tetragonal Pd4As(001) slab in P-421c, 11.3 Å thick film by r2SCAN -> mean nearest-neighbour distance 2.434 angstrom, z_max − z_min of the slab's atomic positions 10.01 angstrom, smallest interatomic separation 2.386 angstrom
monoclinic ZnAu2F8 in P21/c, point defect Ga_Zn, 1 out of 4 by PBEsol (remark: doubtful) -> total spin moment per cell 0.254 μ_B, largest single-site spin moment (m_max) 0.023 μ_B
hexagonal ordered MnAs0.5Sb0.5 in P-6m2 by PBEsol -> volume 16.8 Å3/atom
Mg2GaGe in P21/m, neutral Ge vacancy, 32-atom cell by HSE06 -> density of electronic states g(E) within roughly 0.4 eV on either side of the Fermi level 0.220 states/eV per atom
NbNiSi in P4/nmm, (100) surface, 8.8 Å film by PBEsol -> surface energy γ 2.99 J/m2
orthorhombic Ba2CaPd3O6 in Fmmm, point defect Sr_Ba (8-fold site), doped with 25% strontium by HSE06 -> a-axis lattice constant 8.733 angstrom, cell parameter along the b axis 11.36 angstrom, lattice parameter c 14.91 angstrom, average nearest-neighbor distance at the 8-coordinate dopant site 2.727 angstrom, lattice volume change on a per-atom basis -2.203 %
monoclinic Bi2O2Se(001) slab in C2/c, 8.6 Å thick film by HISS -> ionization potential 6.60 eV; vs measured: Bi2O2Se (I4/mmm): ionisation energy = 5.1 eV (n-type, valence band level)
orthorhombic Y2Al(001) slab in Pnma, 18.7 Å thick film by PBEsol -> mean nearest-neighbour distance 3.043 angstrom, z_max − z_min of the slab's atomic positions 17.25 angstrom, smallest interatomic separation 2.940 angstrom
monoclinic YCuSe2 in P2/m by r2SCAN -> a-axis lattice constant 6.449 angstrom, cell parameter along the b axis 4.071 angstrom, lattice parameter c 7.048 angstrom, density 5.573 g/cm^3, mean nearest-neighbour distance 2.556 angstrom, cell angle beta (conventional cell) 91.14 °; vs measured: YCuSe2 (trigonal, P-3): density = 5.57 g/cm³ (X-ray)
YAu2Al2 in I4/mmm, (100) surface, 10.2 Å film by HSE06 -> E_vac − EF 4.33 eV
trigonal Cs2CeCl6(0001) slab in P-3m1, 18.0 Å thick film by r2SCAN -> surface energy γ 0.08 J/m2
trigonal InGaAsSb(11-20) slab in P3m1, 6.5 Å thick film by PBEsol -> mean nearest-neighbour distance 2.536 angstrom, z_max − z_min of the slab's atomic positions 4.837 angstrom, smallest interatomic separation 2.411 angstrom
trigonal HfZr2S6 in P-31m by PET-MAD-S 1.6+D3(BJ) (machine-learned potential) -> formation enthalpy -1.90 eV per atom
orthorhombic ordered Sn0.375Ge0.375Si0.25 in Pmm2, point defect Ga_Sn (next to 4 Si), 1 out of 12 by r2SCAN+rVV10 -> substitution energy E_sub -0.24 eV
monoclinic PtZn4Ag4 in Cm by PET-OMat-S (machine-learned potential) -> formation enthalpy -0.13 eV per atom
trigonal YInSe3 in P3m1, point defect Te_Se (next to 1 In), 1 out of 27 by HSE06+D3(BJ) (remark: doubtful: it includes the strain energy of another functional's geometry) -> substitution energy E_sub 0.88 eV
6R-TaSe2 by r2SCAN+D3(BJ) -> density of electronic states g(E) within roughly 0.4 eV on either side of the Fermi level 0.534 states/eV per atom
SrAgIn2 in R-3m, (11-20) surface, 9.3 Å film by HSE06 -> E_vac − EF 3.63 eV
monoclinic IrNiSe4 in C2/m, two-dimensional structure, 1 layer thick by r2SCAN-L (remark: doubtful: it includes the strain energy of another functional's geometry) -> formation enthalpy -0.25 eV per atom
orthorhombic ScAsO4 in Cmcm by DD-RSH-CAM -> calculated VBM–CBM gap 6.99 eV
tetragonal Hf6TiN7 in I4/mmm by HSE06 -> formation enthalpy -1.75 eV per atom
trigonal Hf3Zr2Se7Te3 in P3m1 by rev-vdW-DF2 -> density of electronic states g(E) within roughly 0.4 eV on either side of the Fermi level 0.222 states/eV per atom
monoclinic AgRhF5 in C2/c by HSE06 -> density of electronic states g(E) within roughly 0.4 eV on either side of the Fermi level 0.106 states/eV per atom, spin polarisation near the Fermi level -95.51 %, largest single-site spin moment (m_max) 0.574 μ_B
ZnTe in F-43m, Sn substituting for Zn, 1 in 16 by HSE06 -> calculated largest Eg near the Fermi energy 1.156 eV, calculated energy gap between occupied and unoccupied states 1.156 eV; vs measured: undoped ZnTe (F-43m): band gap = 2.26 eV (bulk)
trigonal CoPdSn2(10-10) slab in P-3m1, 10.2 Å thick film by r2SCAN -> density of electronic states g(E) within roughly 0.2 eV on either side of the Fermi level 0.653 states/eV per atom
monoclinic Hf2NbTe6 in C2/m, two-dimensional structure, 2-layer slab by r2SCAN -> E_vac − EF 4.77 eV
hexagonal SrAuAg(11-20) slab in P-6m2, 7.1 Å thick film by r2SCAN -> surface energy γ 0.81 J/m2
tetragonal Mg2LaSi2 in I4/mmm, point defect As_Si, doped with 4.17% arsenic by rSCAN -> density of electronic states g(E) within roughly 0.4 eV on either side of the Fermi level 0.393 states/eV per atom
tetragonal HgGaAlTe4 in I-4, point defect In_Hg, 1 out of 5 by r2SCAN -> calculated largest Eg near the Fermi energy 1.338 eV, calculated energy gap between occupied and unoccupied states 0.000 eV
BaPdAg2 in R-3m, (11-20) surface, 4.6 Å film by r2SCAN -> mean nearest-neighbour distance 2.845 angstrom, z_max − z_min of the slab's atomic positions 3.112 angstrom, smallest interatomic separation 2.734 angstrom
alpha-Ta2C, point defect Zr_Ta, 1 out of 18 by r2SCAN -> a-axis lattice constant 3.119 angstrom, lattice parameter c 4.966 angstrom, average nearest-neighbor distance at the 3-coordinate dopant site 2.263 angstrom, lattice volume change on a per-atom basis 1.010 %
ZnIn3AsTe4 in P1, Al substituting for Zn, 1 in 4 by PBEsol (remark: doubtful) -> substitution energy E_sub 0.46 eV